{"formula": "Ti3NbSe2", "sg": "P4mm", "xc": "r2SCAN", "E_form [eV atom⁻¹]": -0.84}
{"formula": "Ag4RuO5", "sg": "I4/m", "xc": "r2SCAN", "E_form [eV atom⁻¹]": -0.43}
{"formula": "InS2", "sg": "C2/m", "case": "without spin polarization", "xc": "r²SCAN+rVV10", "E_form [eV atom⁻¹]": -0.57}
{"formula": "Y6RhO12", "sg": "R-3", "xc": "r2SCAN", "E_form [eV atom⁻¹]": -3.19}
{"formula": "Y6CrGe", "sg": "Amm2", "xc": "r2SCAN", "E_form [eV atom⁻¹]": -0.24}
{"formula": "ScZr3N5", "sg": "P-1", "xc": "r2SCAN", "E_form [eV atom⁻¹]": -1.85}
{"formula": "Ca3WInAs5", "sg": "P63mc", "xc": "r2SCAN", "E_form [eV atom⁻¹]": -0.54}
{"formula": "Ba2GaO3", "sg": "C2/m", "xc": "r2SCAN", "E_form [eV atom⁻¹]": -2.41}
{"formula": "KTlBiF6", "sg": "Pmmm", "xc": "r2SCAN", "E_form [eV atom⁻¹]": -2.50}
{"formula": "Mn2PtAl", "sg": "Cmcm", "xc": "r2SCAN", "E_form [eV atom⁻¹]": -0.66}
{"formula": "FeSc4Br4F", "sg": "P42/nnm", "xc": "r²SCAN+U", "E_form [eV atom⁻¹]": -1.57}
{"formula": "Ga3O4", "sg": "P-1", "xc": "r2SCAN", "E_form [eV atom⁻¹]": -1.90}